Calculated properties

CsXe34I (space group P-6m2), (21-30) surface by r2SCAN+rVV10 => surface energy 0.08 J/m²
Cs4NiPtAs4 (space group #58) by r2SCAN meta-GGA => volume 33.4 Å³ per atom